Computed values

At the GGA-PBEsol level, quartz (silicon dioxide) [P3₁21, #152] shows a lowest Γ-point phonon frequency excluding acoustic modes (imaginary reported as negative) of 121.3 cm-1.
At the HSE level, hexagonal KZnP [P6₃/mmc, #194] shows a calculated minimum direct energy gap of 1.685 eV.